Calculated properties

At the ωB97M-V/SMD//B3LYP-D4 level, the first intermediate in the aqueous cleavage of the Si-N bond of Si(NHSiH3)3-NH2 (a cluster model of silicon nitride) by HF with H3O⁺ (3 further explicit waters, etchant at 1 mol/L, its parts already together, associative path; at this point: adduct) shows a Wiberg bond index of the Si–N bond to the leaving group of 0.43, an intrinsic atomic orbital (IAO) charge on the Si center of 1.74 e, an intrinsic atomic orbital (IAO) charge of the departing nitrogen of -0.77 e and a Wiberg bond index of the newly formed Si–F bond of 0.42.

According to ωB97M-V/SMD//B3LYP-D4, the fifth transition state in the aqueous cleavage of the Si-N bond of Si(NH2)2F-NHSiH3 (a cluster model of silicon nitride) by H2F3⁻ (3 further explicit waters, etchant at 1 mol/L, associative path; at this point: 2 H transfers) has a Wiberg bond index of the Si–N bond to the leaving group of 0.56, an intrinsic atomic orbital (IAO) charge on the Si center of 1.83 e and an intrinsic atomic orbital (IAO) charge of the departing nitrogen of -1.09 e.

According to ωB97M-V/SMD//B3LYP-D4, the third intermediate in the aqueous cleavage of the Si-N bond of Si(NH2)2F-NHSiH3 (a cluster model of silicon nitride) by water (helped by NH3) (3 further explicit waters, etchant at 1 mol/L, associative path; at this point: adduct) has a Wiberg bond index of the Si–N bond to the leaving group of 0.74, an intrinsic atomic orbital (IAO) charge on the Si center of 1.77 e, an intrinsic atomic orbital (IAO) charge of the departing nitrogen of -1.18 e and a Wiberg bond index of the newly formed Si–O bond of 0.82.

At the ωB97M-V/SMD//B3LYP-D4 level, the second intermediate in the aqueous cleavage of the Si-N bond of Si(NH2)3-N(SiH3)2 (a cluster model of silicon nitride) by NH2OH (by its O) (3 further explicit waters, etchant at 1 mol/L, associative path; at this point: adduct) shows a Wiberg bond index of the Si–N bond to the leaving group of 0.65, an intrinsic atomic orbital (IAO) charge on the Si center of 1.72 e, an intrinsic atomic orbital (IAO) charge of the departing nitrogen of -1.34 e and a Wiberg bond index of the newly formed Si–O bond of 0.69.

According to ωB97M-V/SMD//B3LYP-D4, the fifth intermediate in the aqueous cleavage of the Si-N bond of Si(NH2)3-N(SiH3)2 (a cluster model of silicon nitride) by H2SO4 (3 further explicit waters, etchant at 1 mol/L, its parts already together, associative path; at this point: adduct) has a Wiberg bond index of the Si–N bond to the leaving group of 0.42, an intrinsic atomic orbital (IAO) charge on the Si center of 1.70 e and an intrinsic atomic orbital (IAO) charge of the departing nitrogen of -1.07 e.

At the ωB97M-V/SMD//B3LYP-D4 level, the first intermediate in the aqueous cleavage of the Si-N bond of Si(OSiH3)(NH2)2-NHSiH3 (a cluster model of silicon oxynitride) by HF2⁻ (3 further explicit waters, etchant at 1 mol/L, associative path; at this point: adduct) shows a Wiberg bond index of the Si–N bond to the leaving group of 0.76, an intrinsic atomic orbital (IAO) charge on the Si center of 1.80 e, an intrinsic atomic orbital (IAO) charge of the departing nitrogen of -1.19 e and a Wiberg bond index of the newly formed Si–F bond of 0.46.

At the ωB97M-V/SMD//B3LYP-D4 level, the seventh transition state in the aqueous cleavage of the Si-N bond of Si(NHSiH3)F2-NHSiH3 (a cluster model of silicon nitride) by water (helped by H3PO4) (3 further explicit waters, etchant at 1 mol/L, associative path; at this point: H transfer) shows a Wiberg bond index of the Si–N bond to the leaving group of 0.55, an intrinsic atomic orbital (IAO) charge on the Si center of 1.91 e and an intrinsic atomic orbital (IAO) charge of the departing nitrogen of -0.95 e.

According to ωB97M-V/SMD//B3LYP-D4, the first intermediate in the aqueous cleavage of the Si-N bond of Si(NH2)F2-NHSiH3 (a cluster model of silicon nitride) by OH⁻ (3 further explicit waters, etchant at 1 mol/L, associative path; at this point: adduct) has a Wiberg bond index of the Si–N bond to the leaving group of 0.74, an intrinsic atomic orbital (IAO) charge on the Si center of 1.86 e, an intrinsic atomic orbital (IAO) charge of the departing nitrogen of -1.19 e and a Wiberg bond index of the newly formed Si–O bond of 0.65.

At the ωB97M-V/SMD//B3LYP-D4 level, the sixth transition state in the aqueous cleavage of the Si-N bond of Si(NH2)2F-NHSiH3 (a cluster model of silicon nitride) by H2F3⁻ (3 further explicit waters, etchant at 1 mol/L, associative path; at this point: Si-N breaks) shows a Wiberg bond index of the Si–N bond to the leaving group of 0.06, an intrinsic atomic orbital (IAO) charge on the Si center of 1.94 e and an intrinsic atomic orbital (IAO) charge of the departing nitrogen of -1.03 e.

At the ωB97M-V/SMD//B3LYP-D4 level, the first transition state in the aqueous cleavage of the Si-N bond of Si(NH2)2F-NHSiH3 (a cluster model of silicon nitride) by acid hydrolysis with H3O⁺ (2 further explicit waters, etchant at 1 mol/L, associative path; at this point: Si-O forms) shows a Wiberg bond index of the Si–N bond to the leaving group of 0.83, an intrinsic atomic orbital (IAO) charge on the Si center of 1.90 e, an intrinsic atomic orbital (IAO) charge of the departing nitrogen of -1.20 e and a Wiberg index of the developing Si···O bond of 0.05.

At the ωB97M-V/SMD//B3LYP-D4 level, the intermediate in the aqueous cleavage of the Si-N bond of Si(OH)3-N(SiH3)2 (a cluster model of silicon nitride) by HF with H3O⁺ (3 further explicit waters, etchant at 1 mol/L, its parts already together, associative path; at this point: adduct) shows a Wiberg bond index of the Si–N bond to the leaving group of 0.39, an intrinsic atomic orbital (IAO) charge on the Si center of 1.91 e, an intrinsic atomic orbital (IAO) charge of the departing nitrogen of -1.09 e and a Wiberg bond index of the newly formed Si–F bond of 0.53.

At the ωB97M-V/SMD//B3LYP-D4 level, the first transition structure for hydrolytic scission of the Si-N bond of Si(OH)3-N(CH3)2, a molecular model of SiCN, in water (3 further explicit waters, in pure water, associative path; at this point: Si-O forms and 2 H transfers) shows a Wiberg bond index of the Si–N bond to the leaving group of 0.48, an intrinsic atomic orbital (IAO) charge on the Si center of 1.85 e, an intrinsic atomic orbital (IAO) charge of the departing nitrogen of -0.48 e and a Wiberg index of the developing Si···O bond of 0.23.

According to ωB97M-V/SMD//B3LYP-D4, the first transition state in the aqueous cleavage of the Si-N bond of SiF3-N(SiH3)2 (a cluster model of silicon nitride) by HF (3 further explicit waters, etchant at 1 mol/L, associative path; at this point: Si-F forms and 2 H transfers) has a Wiberg bond index of the Si–N bond to the leaving group of 0.82, an intrinsic atomic orbital (IAO) charge on the Si center of 2.03 e, an intrinsic atomic orbital (IAO) charge of the departing nitrogen of -1.35 e and a Wiberg index of the developing Si···F bond of 0.14.

According to ωB97M-V/SMD//B3LYP-D4, the third transition state in the aqueous cleavage of the Si-N bond of Si(NHSiH3)2F-NHSiH3 (a cluster model of silicon nitride) by OH⁻ with N(CH3)4⁺ (3 further explicit waters, etchant at 1 mol/L, its parts already together, associative path; at this point: Si-N breaks and H transfer) has a Wiberg bond index of the Si–N bond to the leaving group of 0.20, an intrinsic atomic orbital (IAO) charge on the Si center of 1.82 e and an intrinsic atomic orbital (IAO) charge of the departing nitrogen of -0.96 e.

At the ωB97M-V/SMD//B3LYP-D4 level, the fourth transition state in the aqueous cleavage of the Si-N bond of Si(NH2)2F-NHSiH3 (a cluster model of silicon nitride) by HF with H3O⁺ (3 further explicit waters, etchant at 1 mol/L, its parts already together, associative path; at this point: 2 H transfers) shows a Wiberg bond index of the Si–N bond to the leaving group of 0.59, an intrinsic atomic orbital (IAO) charge on the Si center of 1.84 e and an intrinsic atomic orbital (IAO) charge of the departing nitrogen of -1.13 e.

According to ωB97M-V/SMD//B3LYP-D4, the second transition state for cleavage of the Si-N bond in the silicon nitride cluster model Si(NH2)2(OH)-NHSiH3 by aqueous H2F3⁻ (3 further explicit waters, etchant at 1 mol/L, associative path; at this point: 2 H transfers) has a Wiberg bond index of the Si–N bond to the leaving group of 0.76, an intrinsic atomic orbital (IAO) charge on the Si center of 1.82 e and an intrinsic atomic orbital (IAO) charge of the departing nitrogen of -1.19 e.

According to ωB97M-V/SMD//B3LYP-D4, the first transition state in the aqueous cleavage of the Si-N bond of Si(NH2)3-NHSi(CH3)3 (a cluster model of SiCN) by H3PO4 (3 further explicit waters, etchant at 1 mol/L, associative path; at this point: Si-O forms) has a Wiberg bond index of the Si–N bond to the leaving group of 0.77, an intrinsic atomic orbital (IAO) charge on the Si center of 1.72 e, an intrinsic atomic orbital (IAO) charge of the departing nitrogen of -1.15 e and a Wiberg index of the developing Si···O bond of 0.18.

According to ωB97M-V/SMD//B3LYP-D4, the fifth transition state in the aqueous cleavage of the Si-N bond of SiF3-N(SiH3)2 (a cluster model of silicon nitride) by water (helped by F⁻) (3 further explicit waters, etchant at 1 mol/L, associative path; at this point: H transfer) has a Wiberg bond index of the Si–N bond to the leaving group of 0.58, an intrinsic atomic orbital (IAO) charge on the Si center of 1.96 e and an intrinsic atomic orbital (IAO) charge of the departing nitrogen of -1.22 e.

At the ωB97M-V/SMD//B3LYP-D4 level, the first intermediate formed when aqueous NH3 cleaves the Si-N bond of the silicon nitride model cluster SiF3-NHSiH3 (3 further explicit waters, etchant at 1 mol/L, associative path; at this point: adduct) shows a Wiberg bond index of the Si–N bond to the leaving group of 0.72, an intrinsic atomic orbital (IAO) charge on the Si center of 1.96 e, an intrinsic atomic orbital (IAO) charge of the departing nitrogen of -1.18 e and a Wiberg bond index of the newly formed Si–O bond of 0.68.

At the ωB97M-V/SMD//B3LYP-D4 level, the fourth intermediate in the aqueous cleavage of the Si-N bond of Si(NH2)3-NHSiH3 (a cluster model of silicon nitride) by water (helped by H3PO4) (3 further explicit waters, etchant at 1 mol/L, associative path; at this point: adduct) shows a Wiberg bond index of the Si–N bond to the leaving group of 0.54, an intrinsic atomic orbital (IAO) charge on the Si center of 1.75 e, an intrinsic atomic orbital (IAO) charge of the departing nitrogen of -0.98 e and a Wiberg bond index of the newly formed Si–O bond of 0.79.

At the ωB97M-V/SMD//B3LYP-D4 level, aqueous-phase Si(NH2)3-NHSiH3 (unreacted, with the bond to be attacked shown as a dash) shows a Wiberg bond index of the Si–N bond to the leaving group of 0.74, an intrinsic atomic orbital (IAO) charge on the Si center of 1.74 e, an intrinsic atomic orbital (IAO) charge of the departing nitrogen of -1.20 e, an E_HOMO of -9.282 eV and an energy of the lowest unoccupied molecular orbital (which may be diffuse) of 0.824 eV.

According to ωB97M-V/SMD//B3LYP-D4, the first intermediate in the wet etching of silicon nitride by HF2⁻(aq), modeled as Si-N bond breaking in the Si(NH2)F2-NH2 cluster (3 further explicit waters, etchant at 1 mol/L, associative path; at this point: adduct) has a Wiberg bond index of the Si–N bond to the leaving group of 0.77, an intrinsic atomic orbital (IAO) charge on the Si center of 1.93 e and an intrinsic atomic orbital (IAO) charge of the departing nitrogen of -1.01 e.

At the ωB97M-V/SMD//B3LYP-D4 level, the eighth transition state in the aqueous cleavage of the Si-N bond of Si(NH2)3-NHSi(NH2)3 (a cluster model of silicon nitride) by HF with H3O⁺ (3 further explicit waters, etchant at 1 mol/L, its parts already together, associative path; at this point: Si-N breaks) shows a Wiberg bond index of the Si–N bond to the leaving group of 0.14, an intrinsic atomic orbital (IAO) charge on the Si center of 1.82 e and an intrinsic atomic orbital (IAO) charge of the departing nitrogen of -1.00 e.

According to ωB97M-V/SMD//B3LYP-D4, the first transition state in the aqueous cleavage of the Si-N bond of Si(NH2)3-NH2 (a cluster model of silicon nitride) by NH2OH (by its O) (3 further explicit waters, etchant at 1 mol/L, associative path; at this point: Si-O forms) has a Wiberg bond index of the Si–N bond to the leaving group of 0.54, an intrinsic atomic orbital (IAO) charge on the Si center of 1.74 e, an intrinsic atomic orbital (IAO) charge of the departing nitrogen of -0.80 e and a Wiberg index of the developing Si···O bond of 0.14.